Calculated properties

ZrTiSn2S8 in P2/m, arsenic on the sulfur site (next to 2 Sn and 1 Zr), 1 in every 16 substituted | LDA (remark: doubtful: it relaxed to a cell whose proportions differ from the given one's by over 8%) | D(E) averaged from about 0.4 eV below to about 0.4 eV above EF: 0.294 states/eV per atom
Mg3Hf2TaN6 in C2/m | MS1 | D(E) averaged from about 0.4 eV below to about 0.4 eV above EF: 0.159 states/eV per atom
In7Sn3 in P6_3mc | vdW-DF2 | D(E) averaged from about 0.4 eV below to about 0.4 eV above EF: 0.621 states/eV per atom
Sc3RuGa2Al3 in P31m, neutral missing aluminum atom, 27-atom host supercell | r²SCAN | D(E) averaged from about 0.4 eV below to about 0.4 eV above EF: 0.559 states/eV per atom